Computed values

[r2SCAN+rVV10] amorphous HfO2 surface with an OH density of 6.7 nm⁻², reaction [C4H9S]* + HfCp2Me2 → Me* + [C4H9S]Hf(C5H5)2Me (HfCp2Me2 = bis(cyclopentadienyl)dimethylhafnium) at a full inhibitor layer of butanethiol (bound by BuSH + OH* → C4H9S* + H2O; 3.3 per nm²), less one molecule per cell,, 1.19 nm² cell (remark: an unconfirmed saddle; one patch of a glass that a learned potential made): shorter of the two Hf-S distances involved in the reaction at the transition state = 2.88 Å, longer reacting Hf-S distance at the transition state = 2.97 Å, shorter of the two C-Hf distances involved in the reaction at the transition state = 2.51 Å, longer reacting C-Hf distance at the transition state = 2.57 Å
[transition-state theory on r2SCAN+rVV10] amorphous SiO2 surface with an OH density of 4.1 nm⁻², reaction O-[C8H11O2Si]* + Ru(EtCp)2 → O-Ru(EtCp)* + [C8H11O2Si]EtCp (Ru(EtCp)2 = bis(ethylcyclopentadienyl)ruthenium) at a full inhibitor layer of trimethoxy(phenyl)silane (bound by SiPh(OMe)3 + H* → SiC8H11O2* + CH4O; 2.1 per nm²), less one molecule per cell,, 1.45 nm² cell, gas at 10 Pa (remark: not checked against measurements; a higher saddle may lie on the way; from a constrained structure, not a true saddle; one patch of a glass that a learned potential made; the reference layer relaxed to a lower form; the slab has a lower form; with estimated vibrations): lg(r_net / s⁻¹) per site, competing pathways excluded, T = 150 °C = -46.4, lg(r_net / s⁻¹) per site, competing pathways excluded, T = 250 °C = -37.9, lg(r_net / s⁻¹) per site, competing pathways excluded, T = 350 °C = -32.0
[rev-vdW-DF2//r2SCAN+rVV10] amorphous Al2O3 with 7.2 OH per nm², etch step *Al + *OH + HCl(g) + H2O(g) → *Al-Cl + H2O(g) + H2O(g) (HCl turning OH into H2O, with H2O as the proton's relay), 1.11 nm² cell (remark: not checked against measurements; one patch of a glass that a learned potential made; other bonds change too; the surface is metastable, as it has a lower form): ΔE_r from isolated reactants to desorbed products = -0.41 eV, ΔE_rxn (separated reactants → adsorbed products, before desorption) = -1.50 eV, E_des of both gaseous products = 1.08 eV
[r2SCAN+rVV10//rev-vdW-DF2] step in which adsorbed CH3CCH2 and adsorbed O react to give adsorbed CH3CCH and adsorbed OH on W(110) (remark: not checked against measurements): surface reaction energy ΔE, each adsorbate in its own cell = -0.16 eV
[r2SCAN+rVV10] interstitial F at the coincidence interface of Al3Sc(111) with two sheets of graphene, most stable interstitial site, one solute atom per 0.87 nm², matched at 3:16 surface cells, rotated by 30°, graphene strained by 1.8% and 1.8% (remark: not checked against measurements; an idealized interface, with no sites tried inside the graphene): energy change on segregation from an interstitial site in bulk Al3Sc (negative if energetically favourable) = -2.43 eV
[ωB97M-V without VV10//ωB97X-D3(BJ)] gaseous Ir(C2H4)2, name: bis(ethylene)iridium: permanent dipole moment = 0.00 D
[rev-vdW-DF2] CH2NH2/Rh(111): d(C_ads–Rh_surf), shortest = 2.08 Å, d(N_ads–Rh_surf), shortest = 2.11 Å, intramolecular C–H bond length of the adsorbed species = 1.10 Å, intramolecular C–N bond length of the adsorbed species = 1.48 Å, intramolecular N–H bond length of the adsorbed species = 1.02 Å
[LAK on r2SCAN geometries] InGaZnO4 (amorphous, low density, 5.53 g/cm³), In atom (neighbours O at 2.02, 2.07, 2.08 and 2.10 Å; nearest metal Zn at 3.20 Å; 4.49 Å from the defect) at an O vacancy holding one H (charge 0; as H on metal; the missing O was bonded to 1 In and 2 Zn; nearest metals Zn at 1.3 Å, Zn at 2.1 Å, In at 2.1 Å, Ga at 3.1 Å and Zn at 3.7 Å) (remark: a learned potential made the glass; it may ionize in a larger cell; this form is never the stable one in HSE06): local s spin magnetization inside the PAW sphere = 0.004 electrons, n_p↑ − n_p↓ within the atomic PAW sphere = 0.001 electrons, d-orbital spin population in the atom's PAW sphere = 0.000 electrons